Calculated properties

formula  symmetry  case  method  result
Ca4Al6O13  I-43m  -  GW (G0W0 from HSE06)  calculated maximum bandgap in the neighbourhood of the Fermi energy 6.894 eV; calculated E_LUMO − E_HOMO 6.894 eV
RuRh3  P4/mmm  (110) face, 5.7 Å thick film  r2SCAN  work function 4.9 eV
HgGa4P4Se  R3m  -  HSE06  calculated band gap 1.6 eV
Mg2Pd  I4/mcm  -  PET-OMat-S (machine-learned potential)  lowest optical-branch frequency at the BZ center (negative for an imaginary mode) 104.8 1/cm
NdCoGe2  Cmcm  -  r2SCAN  average volume per atom 18 Å³/atom
Ta2Cr  I4/mmm  (001) face, 19.3 Å thick film  PBEsol  specific surface energy 2.8 J m-2
NbW2S3Te2Se  Cm  -  HSEsol  calculated band gap 0.0 eV
Sc5S2  C2/c  -  PBEsol  ΔHf -1.1 eV per atom